First-principles data

Formula, Space group, System, Functional, Remark, Result
Al4 Co1 In1, "Pm, No. 6", -, DFT (PBEsol), -, computed band gap 0.00 eV
ordered Hf₀.₅Zr₀.₅TiVRu, "P-4m2, No. 115", using the HfZrTi₂Mn₂Ru₂ cell parameters, DFT (PBEsol), -, elastic constant C13 133.9 GPa; elastic constant C33 305.0 GPa; elastic constant C44 64.01 GPa; largest spin moment on one atom 1.094 μB; Poisson's ratio (Hill average) 0.332; longitudinal speed of sound in a polycrystal 5.524 km/s
Cu5 Ta1, "P-62m, No. 189", -, ADP (force field), doubtful: it relaxed to a cell whose proportions differ from the given one's by over 8%, bulk modulus 310 GPa
Mo2 Nb1 S8 Zr1, "P-6m2, No. 187", -, MS-B86bl, doubtful: it includes the strain energy of another functional's geometry, formation energy -0.88 eV per atom
Zr2CoSi2, C2/m, -, r2SCAN meta-GGA, -, volume 15.9 Å³ per atom
C12H8AgN5O3, C2, -, r2SCAN meta-GGA, doubtful, hole mass (harmonic mean over directions) 4.004 m_e
RbAg2PS4, I-42m, -, DFT (PBEsol), -, elastic Debye temperature 216.6 K
C4 Hg1 N4 Ni1 S4, "I-4, No. 82", -, DFT (PBEsol), -, volume 21.4 Å³ per atom
SnSeTe, -, "sheet, +1% biaxial strain in its plane", r2SCAN+rVV10, -, electron affinity 5.67 eV
Al1 As1 In2 N2, "P3m1, No. 156", -, r2SCAN meta-GGA, -, density of states within about 0.4 eV of the Fermi level 0.206 states/eV per atom
Co3 Ni2 Pt1, "I4₁/amd, No. 141", "+2.4% biaxial strain in (001), no Poisson relaxation", PBEsol+DMFT, -, largest lasting moment of a d shell in the paramagnet 1.340 μB; largest instantaneous moment of a d shell 1.795 μB; mass enhancement of the quasiparticles 3.367
Ag3 Cu1 Li1 Zn4, "Imm2, No. 44", -, HSE06 hybrid DFT, -, density of states within about 0.2 eV of the Fermi level 0.230 states/eV per atom
As1 Mo1 P1, "P2/c, No. 13", -, DFT (PBEsol), -, density of states within about 0.4 eV of the Fermi level 0.357 states/eV per atom
I5 P1, "P4/nmm, No. 129", P = 8 GPa, BEEF-vdW, doubtful, density of states within about 0.4 eV of the Fermi level 0.565 states/eV per atom
Al1 Cu2 Fe1 O4, "P-31m, No. 162", -, HSE06 hybrid DFT, "doubtful: the run may have ended in a false, metastable or unconverged electronic or spin state", computed band gap 1.55 eV
Ir1 Li1 Sn1 Ti1, "F-43m, No. 216", -, BLYP, -, hole mass (harmonic mean over directions) 0.842 m_e; shear modulus (Hill average) 49.30 GPa; Young's modulus (Hill average) 131.3 GPa; elastic constant C11 174.9 GPa; elastic constant C12 107.2 GPa